At the r²SCAN level, the (100) GaZn2CaSi surface (I-4m2) (8.0 Å film) shows a mean nearest-neighbour (NN) spacing of 2.655 Å, a slab thickness between the outermost nuclei of 6.654 Å and a shortest nearest-neighbor distance of 2.498 Å.

According to r²SCAN, the (100) surface of Rb2TiF5 (Immm) (10.0 Å film) has a mean nearest-neighbour (NN) spacing of 2.141 Å, a slab thickness between the outermost nuclei of 8.779 Å and a shortest nearest-neighbor distance of 1.881 Å.

According to PBEsol, the (110) Fe3MnHf4 surface (P4/mmm) (6.6 Å film) has a mean nearest-neighbour (NN) spacing of 2.611 Å, a slab thickness between the outermost nuclei of 4.487 Å and a shortest nearest-neighbor distance of 2.528 Å.

At the HSE06 level, the (110) Al2GeTe surface (I-42d) (19.0 Å film) shows a mean nearest-neighbour (NN) spacing of 2.517 Å, a slab thickness between the outermost nuclei of 17.76 Å and a shortest nearest-neighbor distance of 2.438 Å.

According to PBEsol, a (11-20) film of Al2LaGe2 (about 8 Å thick, with Y for the outermost La) has a mean nearest-neighbour (NN) spacing of 2.628 Å, a thickness excluding van der Waals radii of 6.752 Å and a shortest interatomic distance between a substituted site and the remainder of the film of 2.849 Å.

At the PBEsol level, the (010) surface of YAu6Al (C2/m) (8.6 Å film) shows a mean nearest-neighbour (NN) spacing of 2.678 Å, a slab thickness between the outermost nuclei of 6.874 Å and a shortest nearest-neighbor distance of 2.529 Å.

At the r²SCAN level, the (100) surface of Ag5Al3 (C2/m) (9.2 Å film) shows a mean nearest-neighbour (NN) spacing of 2.692 Å, a slab thickness between the outermost nuclei of 8.758 Å and a shortest nearest-neighbor distance of 2.651 Å.

At the r2SCAN+D3(BJ) level, a sheet of Mn2MgO8 (P-3m1) (1 layer) shows a mean nearest-neighbour (NN) spacing of 1.627 Å, a thickness excluding van der Waals radii of 6.563 Å and a length of lattice vector a of 5.505 Å.

According to r²SCAN, the (10-10) NiCa6Sb2 surface (P-62m) (14.2 Å film) has a mean nearest-neighbour (NN) spacing of 3.092 Å, a slab thickness between the outermost nuclei of 12.69 Å and a shortest nearest-neighbor distance of 2.942 Å.

At the r²SCAN level, the (0001) Cu8Ag surface (R-3) (6.3 Å film) shows a mean nearest-neighbour (NN) spacing of 2.554 Å, a slab thickness between the outermost nuclei of 4.203 Å and a shortest nearest-neighbor distance of 2.545 Å.

According to r²SCAN, the (010) Al5Ru6W surface (Cmmm) (12.7 Å film) has a mean nearest-neighbour (NN) spacing of 2.569 Å, a slab thickness between the outermost nuclei of 10.61 Å and a shortest nearest-neighbor distance of 2.541 Å.

At the PBEsol level, a (10-10) film of NbTa2 (about 12 Å thick ({211} on the underlying cubic axes), with V for the outermost Ta) shows a mean nearest-neighbour (NN) spacing of 2.655 Å, a thickness excluding van der Waals radii of 10.01 Å and a shortest interatomic distance between a substituted site and the remainder of the film of 2.511 Å.

According to PBEsol, the (11-20) surface of InGa3N2As2 (R3m) (3.6 Å film) has a mean nearest-neighbour (NN) spacing of 2.089 Å, a slab thickness between the outermost nuclei of 3.270 Å and a shortest nearest-neighbor distance of 1.843 Å.

According to r²SCAN, the (110) MoNb4 surface (I4/m) (10.3 Å film) has a mean nearest-neighbour (NN) spacing of 2.711 Å, a slab thickness between the outermost nuclei of 8.844 Å and a shortest nearest-neighbor distance of 2.585 Å.

According to PBEsol, the (001) surface of PuSb (Fm-3m) (6.1 Å film) has a mean nearest-neighbour (NN) spacing of 3.092 Å, a slab thickness between the outermost nuclei of 3.577 Å and a shortest nearest-neighbor distance of 3.092 Å.

At the r²SCAN level, the (010) NiLu surface (Pnma) (4.0 Å film) shows a mean nearest-neighbour (NN) spacing of 2.453 Å, a slab thickness between the outermost nuclei of 2.008 Å and a shortest nearest-neighbor distance of 2.296 Å.